PBEsol gives a neutral Nb monovacancy (V_{Nb}) (7-fold site) in Nb₅Se₄ (I4/m) (27-atom cell) a density of states N(E) averaged over approximately E_F ± 0.4 eV of 0.459 states/eV per atom.

PBEsol predicts that Mg3AlSi8 (R-3m) (remark: doubtful) has a density of states N(E) averaged over approximately E_F ± 0.4 eV of 0.234 states/eV per atom.